| Crystal | Space group | Case | measured | Theory | Remark | Result |
|---|---|---|---|---|---|---|
| VSc2AsO8 | Amm2 | - | - | r2SCAN | - | mass per unit volume 3.667 g/cm3; nearest-neighbor distance averaged over all atoms 1.757 Å; lattice constant a 6.622 Å; cell length b 5.629 Å; c-axis length 8.353 Å; mean distance d_avg of the 4 nearest atoms from the As site 1.699 Å |
| Pb2CdSnTe4 | R-3m | - | - | r2SCAN | - | mass per unit volume 7.396 g/cm3; nearest-neighbor distance averaged over all atoms 3.159 Å; lattice constant a 4.511 Å; c-axis length 44.17 Å; mean distance d_avg of the 6 nearest atoms from the Te site 3.191 Å |
| Sn3SeTe2 | Immm | - | - | r2SCAN | - | mass per unit volume 6.241 g/cm3; nearest-neighbor distance averaged over all atoms 3.085 Å; lattice constant a 4.421 Å; cell length b 6.273 Å; c-axis length 13.24 Å; mean distance d_avg of the 6 nearest atoms from the Sn site 3.130 Å |
| Cd3MgSSe3 | P3m1 | - | - | PBEsol | - | mass per unit volume 4.883 g/cm3; nearest-neighbor distance averaged over all atoms 2.577 Å; lattice constant a 4.237 Å; c-axis length 13.79 Å; mean distance d_avg of the 4 nearest atoms from the Mg site 2.535 Å |
| GaCoMn2 | P4/mmm | - | - | PBEsol | - | mass per unit volume 8.134 g/cm3; nearest-neighbor distance averaged over all atoms 2.516 Å; lattice constant a 3.967 Å; c-axis length 3.095 Å; mean distance d_avg of the 12 nearest atoms from the Co site 2.612 Å |
| In2NP | P3m1 | P3m1 order with 12% unlike pairs | - | r2SCAN | - | mass per unit volume 5.623 g/cm3; nearest-neighbor distance averaged over all atoms 2.306 Å; lattice constant a 3.863 Å; c-axis length 25.10 Å |
| ordered In0.5Al0.5N | Pmc21 | - | - | r2SCAN | - | mass per unit volume 5.519 g/cm3; nearest-neighbor distance averaged over all atoms 1.956 Å; lattice constant a 3.294 Å; cell length b 5.773 Å; c-axis length 5.374 Å; mean distance d_avg of the 4 nearest atoms from the Al site 1.906 Å |
| Sn3Si2 | Imma | - | - | r2SCAN | - | mass per unit volume 4.792 g/cm3; nearest-neighbor distance averaged over all atoms 2.586 Å; lattice constant a 4.293 Å; cell length b 4.322 Å; c-axis length 30.80 Å; mean distance d_avg of the 4 nearest atoms from the Sn site 2.699 Å |
| NiSi2 | Pnnm | - | NiSi2 (Fm-3m): density 4.83 g/cm³ | r2SCAN | - | mass per unit volume 4.728 g/cm3; nearest-neighbor distance averaged over all atoms 2.306 Å; lattice constant a 5.533 Å; cell length b 5.597 Å; c-axis length 2.606 Å; mean distance d_avg of the 8 nearest atoms from the Ni site 2.391 Å |
| SnNiLa | P-62m | - | - | r2SCAN | - | mass per unit volume 7.913 g/cm3; nearest-neighbor distance averaged over all atoms 2.878 Å; lattice constant a 7.480 Å; c-axis length 4.110 Å; mean distance d_avg of the 12 nearest atoms from the Sn site 3.145 Å |
| CuBa2O2Cl2 | I4/mmm | - | - | r2SCAN | - | mass per unit volume 5.243 g/cm3; nearest-neighbor distance averaged over all atoms 2.537 Å; lattice constant a 4.096 Å; c-axis length 16.65 Å; mean distance d_avg of the 4 nearest atoms from the Ba site 2.747 Å |
| MoNb11 | Immm | - | - | r2SCAN | - | mass per unit volume 8.698 g/cm3; nearest-neighbor distance averaged over all atoms 2.823 Å; lattice constant a 4.633 Å; cell length b 6.584 Å; c-axis length 13.99 Å; mean radius of the first coordination shell around the niobium site 2.944 Å |
| VNbSe4 | Pm | - | - | r2SCAN+D3(BJ) | - | mass per unit volume 5.926 g/cm3; nearest-neighbor distance averaged over all atoms 2.535 Å; lattice constant a 5.893 Å; cell length b 3.417 Å; c-axis length 6.699 Å; conventional-cell β 107.3 deg |
| Zn2Hg3Mg2S7 | R3m | - | - | HSE06 | - | mass per unit volume 5.126 g/cm3; nearest-neighbor distance averaged over all atoms 2.439 Å; lattice constant a 4.028 Å; c-axis length 69.54 Å; mean distance d_avg of the 4 nearest atoms from the S site 2.475 Å |
| MgMn2GeO6 | R3 | - | - | r2SCAN | not the ground state | mass per unit volume 5.031 g/cm3; nearest-neighbor distance averaged over all atoms 1.925 Å; lattice constant a 4.993 Å; c-axis length 13.89 Å; mean distance d_avg of the 6 nearest atoms from the Ge site 1.910 Å |
| Ir6CrNb | P4/mmm | - | - | r2SCAN | - | mass per unit volume 18.69 g/cm3; nearest-neighbor distance averaged over all atoms 2.706 Å; lattice constant a 5.467 Å; c-axis length 3.858 Å; mean distance d_avg of the 12 nearest atoms from the Nb site 2.748 Å |